Simulation summary

formula; case; method; remark; smallest bonded Ti–N distance [Å]; Ti-N bond length (max) [Å]; surface–adsorbate Ti–Cl bond length [Å]
bare TiN (100) substrate; "surface Ti atom (bonded to 5 N, and to Cl of the adsorbate; 0.1 Å above the adsorbate-free surface's top heavy atom) beside reacted ClF3 (split into Cl (on Ti) and 3 × F (on Ti)), adsorption density 0.86 nm⁻²"; r²SCAN+rVV10; other products may be lower; 2.12; 2.23; 2.29